r²SCAN on r²SCAN+rVV10 geometries run on hydroxyl-covered monoclinic HfO2(-111) with OH densities of 2.3 nm⁻² (terminal) and 2.3 nm⁻² (bridging), F atom (in F5Mo; bonded to Mo, and to Hf of the surface; one of 3 alike) of the adsorbed product of the step O-H* + MoF6 → O-MoF5* + HF, areal coverage of 0.76 per square nanometer (remark: the product may have lower forms) finished: Bader charge of F (ground state) = -0.74 e, Bader charge of F (with the core hole, counting its charge) = -0.01 e, adsorbate's gain of Bader electrons with the core hole (which overstates the charge transfer) = 0.31, range of the initial-state F 1s shifts over the like atoms (highest less lowest) = 0.24 eV
r²SCAN on r²SCAN+rVV10 geometries run on adsorbate-free Cu (111) facet, F atom (bonded to Ge, and to Cu of the surface; F-Ge 1.82 Å, F-surface Cu 2.11 Å) of intact adsorbed GeF4, areal coverage of 1.14 per square nanometer (remark: at best metastable, as a reacted form is lower) finished: Bader charge of F (ground state) = -0.72 e, Bader charge of F (with the core hole, counting its charge) = -0.04 e, adsorbate's gain of Bader electrons with the core hole (which overstates the charge transfer) = 0.49
r²SCAN on r²SCAN+rVV10 geometries run on amorphous Al2O3 with 7.2 OH per nm², F atom (bonded to Al of the surface) of reacted F2 (split into 2 × F (on Al)), coverage 0.90 per nm² (remark: one small patch, and a learned potential made the glass; the surface is metastable, as it has a lower form; other products may be lower) finished: Bader charge of F (ground state) = -0.86 e, Bader charge of F (with the core hole, counting its charge) = 0.02 e, adsorbate's gain of Bader electrons with the core hole (which overstates the charge transfer) = 0.11